Computed values

r2SCAN+rVV10 predicts that Ba2TeBr2 in P-3m1, No. 164 has a bromine 4p occupation number per atom of 5.8 and a VBM-referenced center of mass of the occupied Br 4p partial DOS of -2.44 eV.

r2SCAN gives Al4Ga2Hf3 in C2/m, No. 12 an aluminum 3p occupation number per atom of 2.1 and a barycentre of the filled part of the Al 3p band referenced to the Fermi energy of -3.54 eV.

r2SCAN shifted to the HSE06 gap predicts that Cs2Al2O7H6 in Aea2, No. 41 has a static index of refraction (electronic only) of 1.56, a high-frequency dielectric constant of 2.42, a RI at 589 nm of 1.57, a long-wavelength birefringence of 0.007, an optical anisotropy Δn (589 nm) of 0.007 and a Vd of 67.

r2SCAN predicts that MnSc3 in Cmcm, No. 63 has a minimum scandium–manganese bond distance d_min of 2.90 angstrom.

r2SCAN gives Pt5Fe3 in Cmmm, No. 65 a stiffness matrix element C44 of 124 GPa, a stiffness matrix element C55 of 110 GPa and a stiffness matrix element C66 of 121 GPa.

r2SCAN predicts that AcBO3 in Pnma, No. 62 has a r2SCAN band gap without spin-orbit coupling of 5.64 eV.

r2SCAN predicts that ZnPt3Mn in C2/c, No. 15 has a formation energy per atom of -0.5 eV per atom.

r2SCAN predicts that TiY in Pbcm, No. 57 has an electric field gradient (EFG) Vzz at yttrium nuclei of -3.59 ×10²¹ V/m², a quadrupole asymmetry parameter for yttrium of 0.68, an electric field gradient (EFG) Vzz at titanium nuclei of 3.73 ×10²¹ V/m², a quadrupole asymmetry parameter for titanium of 0.34, an absolute value of the nuclear quadrupole coupling constant of titanium of 22.3 MHz and a highest NQR transition frequency for Ti of 4.72 MHz.

In experiments on Mg3La (Fm-3m), the formation enthalpy is -53.6 kJ/mol. r2SCAN gives Mg3La in Fm-3m, No. 225 a formation energy per atom of -0.2 eV per atom.

r2SCAN predicts that Ga2La5Te in I4/mcm, No. 140 has a stiffness matrix element C11 of 77.3 GPa, a stiffness matrix element C12 of 16.7 GPa, a stiffness matrix element C13 of 33.2 GPa, a stiffness matrix element C33 of 54.5 GPa and a stiffness matrix element C44 of 21.0 GPa.

r2SCAN gives RuSr2Rb3O6 in C2/m, No. 12 an electron effective mass me* along the a direction of 2.8 m_0.

r2SCAN+rVV10 predicts that BiLaK2S4 in P2/m, No. 10 has an electron DOS mass mde of 0.76 m_0, a conduction band effective density of states Nc at 300 K of 1.7e+19 cm^-3, an energy separation between the two lowest conduction bands of 0.62 eV, an effective mass of a hole (m*h) of 1.3 m_0, a hole density-of-states effective mass of 4.1 m_0 and a VB effective density of states at 300 K of 2e+20 cm^-3.